Computed values

K2CaSnO4(100) slab (I-4) / r2SCAN meta-GGA / adsorption energy of intact H2 (r²SCAN): -0.14 eV